{"compound": "Hf22.3Zr6.7Si4.3O66.7 glass", "method": "r²SCAN+rVV10", "remark": "a learned potential made the glass; this method failed its lab check; its conductivities tend to be low", "600 K thermal conductivity by the Allen-Feldman (AF) method [W/m-K]": 0.963}
{"compound": "SnGeSiTe glass (atomic ratio Sn:Ge:Si:Te = 13:13:11:63)", "method": "r²SCAN+rVV10", "remark": "a learned potential made the glass; this method failed its lab check; its conductivities tend to be low", "100 K thermal conductivity by the Allen-Feldman (AF) method [W/m-K]": 0.126, "150 K thermal conductivity by the Allen-Feldman (AF) method [W/m-K]": 0.130, "200 K thermal conductivity by the Allen-Feldman (AF) method [W/m-K]": 0.132, "250 K thermal conductivity by the Allen-Feldman (AF) method [W/m-K]": 0.132, "400 K thermal conductivity by the Allen-Feldman (AF) method [W/m-K]": 0.133, "500 K thermal conductivity by the Allen-Feldman (AF) method [W/m-K]": 0.134}
{"compound": "La18.7Hf13.4Bi5.2O62.7 glass", "method": "r²SCAN+rVV10", "remark": "a learned potential made the glass; this method failed its lab check; its conductivities tend to be low", "600 K thermal conductivity by the Allen-Feldman (AF) method [W/m-K]": 0.773}
{"compound": "Ti16.3Ta7.7Te8O67.9 glass", "method": "r²SCAN+rVV10", "remark": "a learned potential made the glass; this method failed its lab check; its conductivities tend to be low", "100 K thermal conductivity by the Allen-Feldman (AF) method [W/m-K]": 0.384, "150 K thermal conductivity by the Allen-Feldman (AF) method [W/m-K]": 0.544, "200 K thermal conductivity by the Allen-Feldman (AF) method [W/m-K]": 0.662, "250 K thermal conductivity by the Allen-Feldman (AF) method [W/m-K]": 0.747, "400 K thermal conductivity by the Allen-Feldman (AF) method [W/m-K]": 0.888, "500 K thermal conductivity by the Allen-Feldman (AF) method [W/m-K]": 0.934}
{"compound": "In24.7Si8.2Ge4.5O62.5 glass", "method": "r²SCAN+rVV10", "remark": "a learned potential made the glass; this method failed its lab check; its conductivities tend to be low", "600 K thermal conductivity by the Allen-Feldman (AF) method [W/m-K]": 0.719}
{"compound": "amorphous Si56Al17Ge16Zr11 oxide", "method": "r²SCAN+rVV10", "remark": "a learned potential made the glass; this method failed its lab check; its conductivities tend to be low", "600 K thermal conductivity by the Allen-Feldman (AF) method [W/m-K]": 0.948}
{"compound": "In29.2Ga6.6Zn5.3O58.9 glass", "method": "r²SCAN+rVV10", "remark": "a learned potential made the glass; this method failed its lab check; its conductivities tend to be low", "600 K thermal conductivity by the Allen-Feldman (AF) method [W/m-K]": 0.915}
{"compound": "amorphous Hf50Al37Ta13 oxide", "method": "r²SCAN+rVV10", "remark": "a learned potential made the glass; this method failed its lab check; its conductivities tend to be low", "600 K thermal conductivity by the Allen-Feldman (AF) method [W/m-K]": 1.03}
{"compound": "amorphous In20Ga8S66Se6", "method": "r²SCAN+rVV10", "remark": "a learned potential made the glass; this method failed its lab check; its conductivities tend to be low", "600 K thermal conductivity by the Allen-Feldman (AF) method [W/m-K]": 0.204}
{"compound": "La31.7Zr6.9O61.4 glass", "method": "r²SCAN+rVV10", "remark": "a learned potential made the glass; this method failed its lab check; its conductivities tend to be low", "100 K thermal conductivity by the Allen-Feldman (AF) method [W/m-K]": 0.439, "150 K thermal conductivity by the Allen-Feldman (AF) method [W/m-K]": 0.576, "200 K thermal conductivity by the Allen-Feldman (AF) method [W/m-K]": 0.664, "250 K thermal conductivity by the Allen-Feldman (AF) method [W/m-K]": 0.719, "400 K thermal conductivity by the Allen-Feldman (AF) method [W/m-K]": 0.798, "500 K thermal conductivity by the Allen-Feldman (AF) method [W/m-K]": 0.819}
{"compound": "amorphous Hf75Mg25 oxide", "method": "r²SCAN+rVV10", "remark": "a learned potential made the glass; this method failed its lab check; its conductivities tend to be low", "100 K thermal conductivity by the Allen-Feldman (AF) method [W/m-K]": 0.398, "150 K thermal conductivity by the Allen-Feldman (AF) method [W/m-K]": 0.559, "200 K thermal conductivity by the Allen-Feldman (AF) method [W/m-K]": 0.683, "250 K thermal conductivity by the Allen-Feldman (AF) method [W/m-K]": 0.772, "400 K thermal conductivity by the Allen-Feldman (AF) method [W/m-K]": 0.916, "500 K thermal conductivity by the Allen-Feldman (AF) method [W/m-K]": 0.960}
{"compound": "Si22.8Ba10.8Mg5O61.4 glass", "method": "r²SCAN+rVV10", "remark": "a learned potential made the glass; this method failed its lab check; its conductivities tend to be low", "600 K thermal conductivity by the Allen-Feldman (AF) method [W/m-K]": 0.690}